We ran PBEsol on AlIn6N7 in R3m, no. 160 and found that its shear modulus (VRH average) is 55.83 GPa, its Hill-averaged Young's modulus is 148.1 GPa, its C11 is 231.0 GPa, its C12 is 101.4 GPa and its C13 is 86.18 GPa.